We ran HSE on the (100) surface of Nb3Al2 (space group P4/mbm) (10.4 Å film) (remark: doubtful: it includes the strain energy of another functional's geometry) and found that its surface energy per unit area is 2.8 J/m².
We ran HSE on the (110) surface of PdAu2Sn4 (space group C2/m) (11.7 Å film) (remark: doubtful: it includes the strain energy of another functional's geometry) and found that its surface energy per unit area is 0.8 J/m².
We ran r²SCAN on the (100) surface of MgAgCu2 (space group I4/mmm) (7.7 Å film) and found that its surface energy per unit area is 1.2 J/m².
When the (010) surface of Ca6SeTe5 (space group C2/m) (19.8 Å film) is calculated with HSE, the surface energy per unit area is 0.6 J/m².
When a (1 0 1)-oriented surface of tetragonal HfTa4Nb5 (space group P4/mmm, tetragonal) (d_slab = 12.9 Å) is calculated with GGA-PBEsol, the surface energy per unit area is 2.5 J/m².
When a (10-10)-oriented surface of hexagonal UAu2 (space group P6/mmm, hexagonal) (d_slab = 8.3 Å) is calculated with r²SCAN (remark: not the ground state; doubtful: it includes the strain energy of another functional's geometry), the surface energy per unit area is 1.4 J/m².
When a (11-20)-oriented surface of rhombohedral Pd2NiGe4 (space group R-3m, rhombohedral) (d_slab = 9.6 Å) is calculated with HSE (remark: doubtful: it includes the strain energy of another functional's geometry), the surface energy per unit area is 1.0 J/m².
We ran r²SCAN on the (100) surface of Ba2Y2Ge2O (space group I4/mmm) (9.3 Å film) and found that its surface energy per unit area is 0.9 J/m².
When a (10-10)-oriented surface of hexagonal Ta2RuFe3 (space group P6_3/mmc, hexagonal) (d_slab = 8.2 Å) is calculated with HSE12 (remark: doubtful: it includes the strain energy of another functional's geometry), the surface energy per unit area is 2.5 J/m².
We ran r2SCAN+SOC on a (3 1 1)-oriented surface of Cu3Au-type TiPt3 (d_slab = 3.5 Å) (remark: doubtful: it includes the strain energy of another functional's geometry) and found that its surface energy per unit area is 2.3 J/m².
When a (0 0 1)-oriented surface of tetragonal EuMoO4 (space group I4_1/a, tetragonal) (d_slab = 8.6 Å) is calculated with GGA-PBEsol, the surface energy per unit area is 0.5 J/m².
When the (010) surface of ScMo5 (space group Cmmm) (9.6 Å film) is calculated with HISS (remark: doubtful: it includes the strain energy of another functional's geometry), the surface energy per unit area is 4.8 J/m².